Simulation summary

With DFT (LDA), we obtain for EuGe2-type CaSi₂ (11-20) (film thickness 15.5 Å) a N(E) within ~0.2 eV of E_F of 0.264 states/eV per atom.
With DFT-PBEsol, we obtain for CrB-type BNi a N(E) within ~0.2 eV of E_F of 0.283 states/eV per atom and a mean Fermi velocity ⟨v_F⟩ of 4.787 10⁵ m/s.
Calculations on MoNi₃ (100) (space group Pmmn) (film thickness 4.2 Å) with WC yield a N(E) within ~0.2 eV of E_F of 0.886 states/eV per atom.
Calculations on a thin (110)-oriented layer of AgInNaY (thickness of about 8 Å, with substitution of the outermost In by Cd) with DFT-r2SCAN yield a N(E) within ~0.2 eV of E_F of 0.719 states/eV per atom.
Calculations on Hf₂N₃Ti (001) (space group Immm) (film thickness 18.7 Å) with DFT-PBEsol yield a N(E) within ~0.2 eV of E_F of 0.487 states/eV per atom.
With RPBE, we obtain for the (110) surface of CuCoAl2 (space group P4/mmm) (8.0 Å film) a N(E) within ~0.2 eV of E_F of 0.540 states/eV per atom.
With DFT-PBEsol, we obtain for the (100) surface of RuCuAl4 (space group I422) (11.9 Å film) a N(E) within ~0.2 eV of E_F of 0.516 states/eV per atom.
Calculations on Al₂CuRu (110) (space group P4/mmm) (film thickness 4.3 Å) with DFT-PBEsol yield a N(E) within ~0.2 eV of E_F of 0.633 states/eV per atom.
With r2SCAN+SOC, we obtain for a (110) film of Au3CuIn2 (about 8 Å thick) a N(E) within ~0.2 eV of E_F of 0.383 states/eV per atom.
Calculations on Li5Sn2 (space group R-3m) with DFT-r2SCAN yield a N(E) within ~0.2 eV of E_F of 0.157 states/eV per atom.
Calculations on the (110) surface of ZrTiSi4 (space group F222) (4.2 Å film) with DFT-r2SCAN (remark: doubtful) yield a N(E) within ~0.2 eV of E_F of 0.331 states/eV per atom.
Calculations on PtSeTe (space group P3m1) with r2SCAN+D3(BJ)-ATM yield a N(E) within ~0.2 eV of E_F of 0.276 states/eV per atom.
Calculations on the (110) surface of Nb2Cr2CN (space group P4mm) (4.3 Å film) with DFT-PBE (remark: doubtful) yield a N(E) within ~0.2 eV of E_F of 0.585 states/eV per atom.
Calculations on TaW (100) (space group C2/m) (film thickness 6.4 Å) with DFT-PBEsol yield a N(E) within ~0.2 eV of E_F of 1.182 states/eV per atom.
Calculations on GeNi₂Si (space group Pmc2₁) with DFT-PBEsol yield a N(E) within ~0.2 eV of E_F of 0.258 states/eV per atom.
With DFT-PBEsol, we obtain for Cr₃NiSb₄ (10-10) (space group P-3m1) (film thickness 3.4 Å) a N(E) within ~0.2 eV of E_F of 0.680 states/eV per atom, a spin polarisation in the vicinity of the Fermi level of -18.81 % and a maximum local spin moment of 3.126 Bohr magnetons.
With DFT-PBE, we obtain for CuRu₃ (11-20) (space group P-6m2) (film thickness 8.1 Å) a N(E) within ~0.2 eV of E_F of 1.190 states/eV per atom.
Calculations on a thin (100)-oriented layer of GeNi (thickness ≈ 8 Å) with DFT-PBE yield a N(E) within ~0.2 eV of E_F of 0.563 states/eV per atom.
With DFT-PBE, we obtain for AlILiP (space group R3m) (remark: doubtful) a N(E) within ~0.2 eV of E_F of 0.227 states/eV per atom.
Calculations on HfS₄V (space group P2/m) with DFT-PBE yield a N(E) within ~0.2 eV of E_F of 0.441 states/eV per atom, a spin polarisation in the vicinity of the Fermi level of 88.99 % and a maximum local spin moment of 1.289 Bohr magnetons.
With DFT-PBEsol, we obtain for CoFePt₂ (110) (space group Pmmm) (film thickness 4.3 Å) a N(E) within ~0.2 eV of E_F of 1.094 states/eV per atom, a spin polarisation in the vicinity of the Fermi level of -50.72 % and a maximum local spin moment of 3.059 Bohr magnetons.
Calculations on fcc Cu (001) (film thickness 19.6 Å) with WC yield a N(E) within ~0.2 eV of E_F of 0.324 states/eV per atom.
With DFT-PBEsol, we obtain for BiIn (space group P4/nmm) (remark: doubtful) a N(E) within ~0.2 eV of E_F of 0.290 states/eV per atom.
Calculations on the (100) surface of Ru2NiSi6 (space group Immm) (5.8 Å film) with DFT-PBEsol yield a N(E) within ~0.2 eV of E_F of 0.472 states/eV per atom.